Simulation summary

Compound  Symmetry  Case  Method  Ionization potential [eV]
lanthanum aluminum hydride LaAlH₆  R3̄m  (112̄0) slab, terminated by 2 H over LaAlH₂, from the bulk band edges  r2SCAN meta-GGA  6.02
strontium calcium copper oxide Sr₃CaCu₄O₈  Pmmm  (010) slab, terminated by Cu₄O₄ over Sr₃CaO₄, from the bulk band edges  HSE06 hybrid DFT  6.26